## an isolated pair of neutral O and P atoms, lowest electronic state found, the interaction energy over the bare nuclei's repulsion
scalar-relativistic r2SCAN results
remark: not checked against measurements
screening function at r = 0.8 Å: 0.0316
screening function at r = 0.9 Å: 0.0179
screening function at r = 1 Å: 0.00858
screening function at r = 1.1 Å: 0.00249
screening function at r = 1.2 Å: -0.00135
screening function at r = 1.3 Å: -0.00363